Computed values

* Cd3TeSe2 (Fdd2): r²SCAN+rVV10 volume 30.3 Å³ per atom
* Nb6Ni16Ge3As4 (R-3m), (20-25) surface, no spin: DFT (r2SCAN) surface energy 1.98 J/m²
* Cu3ZnTi24Se48I (Pm), (001) surface: r²SCAN+rVV10 surface energy 0.05 J/m²
* MgPd2Sb (Fm-3m): DFT (r2SCAN) shear modulus 31 GPa, Young's modulus 85 GPa
* potassium fluoride (Fm$\bar{3}$m, #225): r²SCAN, Reuss's bound at 300 K Reuss bulk modulus at 300 K by r2SCAN 30.8 GPa [experimental value: bulk modulus 30.5 GPa (rocksalt, 293 K)]
* Ag$_4$AlTe$_2$I$_3$ (I$\bar{4}$m2, #119): r²SCAN+rVV10 net magnetic moment 0.00 μB per atom
* Mo$_2$OsIrN (Pmma, #51): DFT (r2SCAN) density 15.32 g/cm³, energy above competing phases 24 meV/atom, cohesive energy 6.61 eV/atom, states at Fermi level 0.38 per eV per atom
* BeZn2Si3As6 (Pna21), (310) surface: DFT (r2SCAN) (remark: may be polar) surface energy 0.75 J/m²
* SrBi$_2$O$_2$F$_4$ (I4/mmm, #139): G0W0 with spin-orbit coupling calculated band gap 4.20 eV
* Ba$_2$Pd$_3$PtTl$_2$In$_2$(11$\bar{2}$) surface (Pm, #6): RPBE adsorption energy of O by RPBE 0.33 eV, adsorption energy of CO by RPBE -1.06 eV, adsorption energy of O less that of CO by RPBE 1.39 eV
* W3Te2Se4 (Cmcm): r²SCAN+rVV10 bulk modulus 46 GPa
* Cs$_2$Hf$_6$P$_3$Te$_6$ (P$\bar{3}$1m, #162): r²SCAN+rVV10 net magnetic moment 0.00 μB per atom